Calculations on B2 MgAu with PET-MAD-S 1.6 (machine-learned potential) yield a G_VRH of 29.06 GPa, a Young's modulus (Voigt–Reuss–Hill average) of 77.34 GPa, a single-crystal elastic constant C11 of 92.19 GPa, a single-crystal elastic constant C12 of 68.05 GPa, a single-crystal elastic constant C44 of 51.61 GPa and a Voigt-Reuss-Hill Poisson ratio ν_VRH of 0.331.

Calculations on Se substituting for S in CuS2 (space group Pa-3) (1 in 16) with PBEsol yield a lattice parameter a of 5.743 angstrom, an average distance from the impurity site to its closest neighbour of 2.185 angstrom and an atomic volume change ΔΩ/Ω0 of 1.203 %.

Calculations on Sr2TiSnO6 (100) (space group P4/mbm, #127) (thickness t = 5.7 Å) with r²SCAN yield a surface energy per unit area of 1.10 J/m^2.

Calculations on tetragonal ZrO2 (100) (thickness t = 10.8 Å) with HSE06@PBE yield an ionisation energy of 6.98 eV.